Computed values

Mo2 Se3 Ta2 Te5, nanosheet / r2SCAN meta-GGA (remark: doubtful) / WF 4.9 eV
MoReSe4, sheet, +0.5% biaxial strain in its plane / DFT (PBEsol) / WF 4.3 eV